When a surface Ir atom (bonded to 9 Ir, and to Cl of the adsorbate; 1.2 Å below the adsorbate-free surface's top heavy atom) beside intact adsorbed AlMeCl2 on p(2×2)-O/Ir(111) (0.25 ML, fcc hollow) (θ = 0.98 nm⁻²) is calculated with RPBE ΔSCF on r2SCAN+rVV10 geometries (remark: its lab check passed, but had no case like this; at best metastable, as a reacted form is lower), the EB(Ir 4f7/2) (EF = 0, calibrated to one experimental line) is 60.45 eV and the Ir 4f7/2 chemical shift referenced to the substrate's own Ir 4f7/2 line is -0.36 eV.